DFT results

formula, case, theory, remark, result
"free-standing HfO2 slab (parent phase: polar orthorhombic Pca21, orientation: (011), cation layers: 8)", "polar axis c, 1×2 cell, with 1 × (O²⁻ added on the positive face and O²⁻ taken off on the negative face) per 74 Å² cell", r2SCAN+rVV10, not checked against measurements, cation layer 7 effective coordination number (layers numbered from the +P face) 6.4; cation layer 8 effective coordination number (layers numbered from the +P face) 5.0
pristine Mo(110), "reaction [C4H9S]* + MoCp2H2 → H* + [C4H9S]MoH(C5H5)2* (MoCp2H2 = bis(cyclopentadienyl)dihydridomolybdenum) at a full inhibitor layer of butanethiol (bound by BuSH → C4H9S* + ½ H2; 5.9 per nm²), less one molecule per cell,, 1.54 nm² cell, gas at 10 Pa", transition-state theory on r2SCAN+rVV10, "not checked against measurements; from a constrained structure, not a true saddle; the product can fall back, so it assumes a further step that takes 1 s; the top may be a constrained point on the way into the layer; with estimated vibrations", "log10 of the net rate per site in s⁻¹ at 150 °C, ignoring competing reactions -9.0; log10 of the net rate per site in s⁻¹ at 250 °C, ignoring competing reactions -9.6; log10 of the net rate per site in s⁻¹ at 350 °C, ignoring competing reactions -10.3"
dissociation of adsorbed CH3O into CH3* and O* on Si-terminated NiSi2(111), -, harmonic transition-state theory on RPBE//rev-vdW-DF2, -, "log10(k_1/s⁻¹), forward step, T = 200 °C -10.4; log10(k_1/s⁻¹), forward step, T = 300 °C -6.2; log10(k_1/s⁻¹), forward step, T = 400 °C -3.2; base-10 logarithm of the per-site reverse rate constant in s⁻¹ at 300 °C and unit coverages -9.1"
Al(Me-amd)(C2H5)2 adsorbed on Al/Co-terminated CoAl(110), "Me-amd: N,N'-dimethylacetamidinate", rev-vdW-DF2, this method missed its lab check on binding energies, "ΔG of adsorption at 200 °C and a pressure of 10 Pa, harmonic adsorbate model -0.24 eV; ΔG of adsorption at 300 °C and a pressure of 10 Pa, harmonic adsorbate model 0.11 eV; ΔG of adsorption at 400 °C and a pressure of 10 Pa, harmonic adsorbate model 0.46 eV"